Simulation summary

formula  space group  case  functional  result
C₂SSiTi₄  P6̄m2  -  PBEsol  N(E) within ~0.2 eV of E_F 0.341 states/eV per atom; Hill shear modulus 138.4 GPa; polycrystalline Young's modulus (Hill) 332.2 GPa; elastic constant C11 340.8 GPa; elastic constant C12 91.48 GPa; elastic constant C13 109.7 GPa
TiRh2In  Fm-3m  -  TM  N(E) within ~0.2 eV of E_F 0.904 states/eV per atom; mean magnitude of the group velocity on the Fermi surface 2.510 10⁵ m/s
CoPdZn2N  P4/mmm  -  LDA  N(E) within ~0.2 eV of E_F 0.537 states/eV per atom
PSiTa₂  P4mm  cell parameters taken from W₂SiP  rVV10  N(E) within ~0.2 eV of E_F 0.462 states/eV per atom; mean magnitude of the group velocity on the Fermi surface 4.317 10⁵ m/s
Al₃Ni₂  I4/mmm  -  r2SCAN  N(E) within ~0.2 eV of E_F 0.248 states/eV per atom
GaTaV  Imma  +0.5% biaxial strain parallel to (100)  HSE06  N(E) within ~0.2 eV of E_F 0.489 states/eV per atom; energy relative to the unstrained structure 0.953 meV per atom; mean in-plane stress σ_∥ (positive = tensile) 1.916 GPa
orthorhombic PW  -  -  AM05  N(E) within ~0.2 eV of E_F 0.391 states/eV per atom
NTaTi  P3̄m1  -  LAK  N(E) within ~0.2 eV of E_F 0.336 states/eV per atom
Br₄CdNb  C2/m  -  LDA  N(E) within ~0.2 eV of E_F 0.515 states/eV per atom
AgZn₅  P6̄2m  -  r2SCAN+SOC  N(E) within ~0.2 eV of E_F 0.146 states/eV per atom
CNZr₂  Pmmn  -  r2SCAN+SOC  N(E) within ~0.2 eV of E_F 0.206 states/eV per atom
AlBi₂Ga₃P₂  P3m1  -  HSE06  N(E) within ~0.2 eV of E_F 0.046 states/eV per atom
Au₂ReTi₃  P4/mmm  -  r2SCAN+rVV10  N(E) within ~0.2 eV of E_F 0.691 states/eV per atom; degree of spin polarisation around E_F 14.78 %; largest on-site spin moment 0.899 μB
Nb2TaIr  P42/mmc  -  r2SCAN  N(E) within ~0.2 eV of E_F 0.536 states/eV per atom
η-AuSn₄  Ccce  +0.8% axial strain in the [100] direction  r2SCAN  N(E) within ~0.2 eV of E_F 0.408 states/eV per atom; energy relative to the unstrained structure 0.485 meV per atom; applied uniaxial stress (σ > 0 for tension) 0.505 GPa
CGeSn₆  P3m1  +1.2% biaxial strain parallel to (0001)  PBEsol  N(E) within ~0.2 eV of E_F 0.351 states/eV per atom; energy relative to the unstrained structure 2.476 meV per atom; mean in-plane stress σ_∥ (positive = tensile) 1.084 GPa